Calculated properties

rubidium praseodymium yttrium selenide (Rb3Pr2YSe6) (C2/m, monoclinic) was studied in r²SCAN+rVV10, where its E_f equals -2.02 eV per atom.
Within DFT-r2SCAN, ZrNiIr (Imma) is found to have an E_f of -0.67 eV per atom.
Within r²SCAN+U, V2SbO6 (P4_2nm, tetragonal) is found to have an E_f of -2.22 eV per atom.
thallium yttrium actinium sulfide (Tl2YAcS4) (P2/m, monoclinic) was studied in r²SCAN+rVV10, where its E_f equals -1.70 eV per atom.
Within DFT-r2SCAN, Y4PdAg2Al (R-3m) is found to have an E_f of -0.50 eV per atom.
ordered Ba0.75Ca0.25Au (P4/mmm, tetragonal) was studied in DFT-r2SCAN, where its E_f equals -0.76 eV per atom.
sodium thallium manganese chloride (Na2TlMnCl8) (P-1, triclinic) was studied in r²SCAN+U+rVV10, where its E_f equals -1.38 eV per atom.
Within r²SCAN+rVV10, PaCBr (C2/m) is found to have an E_f of -1.12 eV per atom.
the Y-Sc-Ni compound Y2Sc5Ni2 (Cmce, orthorhombic) was studied in DFT-r2SCAN, where its E_f equals -0.15 eV per atom.
the Ca-Rh-Sn compound CaRh2Sn4 (Pnma, orthorhombic) was studied in DFT-r2SCAN, where its E_f equals -0.58 eV per atom.
La2Cu3AuGe4 (P-4m2) was studied in DFT-r2SCAN, where its E_f equals -0.59 eV per atom.
gold antimonide (Au7Sb) (C2/m, monoclinic) was studied in DFT-r2SCAN, where its E_f equals 0.06 eV per atom.
the Mg-Zr-Zn compound MgZr6Zn5 (Immm, orthorhombic) was studied in DFT-r2SCAN, where its E_f equals -0.24 eV per atom.
AgSb(SO4)2 (R-3, rhombohedral) was studied in DFT-r2SCAN, where its E_f equals -1.22 eV per atom.
rubidium thallium molybdenum chloride (Rb2TlMoCl6) (P2_1/m, monoclinic) was studied in r²SCAN+U+rVV10, where its E_f equals -1.68 eV per atom.
SrAl3 (P63/mmc) was studied in DFT-r2SCAN, where its E_f equals -0.23 eV per atom.
Within DFT-r2SCAN, CaCuP4O12 (C2/c, monoclinic) is found to have an E_f of -2.34 eV per atom.
Zr4Ti2C3Sb3 (C2/c, monoclinic) was studied in DFT-r2SCAN, where its E_f equals -0.84 eV per atom.
Within r²SCAN+rVV10, NaInAl2Br8 (P-3m1) is found to have an E_f of -1.23 eV per atom.
Within DFT-r2SCAN, yttrium nickel germanide (Y2Ni3Ge) (R-3m, rhombohedral) is found to have an E_f of -0.50 eV per atom.
the Fe-Ni-Cu compound Fe5Ni5Cu2 (C2/m, monoclinic) was studied in DFT-r2SCAN, where its E_f equals -0.02 eV per atom.
the Y-Mg-Zn compound YMg6Zn6 (Immm, orthorhombic) was studied in DFT-r2SCAN, where its E_f equals -0.18 eV per atom.
Within DFT-r2SCAN, lanthanum rhodium palladium germanide (La3Rh2Pd2Ge4) (Immm, orthorhombic) is found to have an E_f of -1.02 eV per atom.
cerium platinum boride (CePt3B) (P4mm, tetragonal) was studied in DFT-r2SCAN, where its E_f equals -0.97 eV per atom.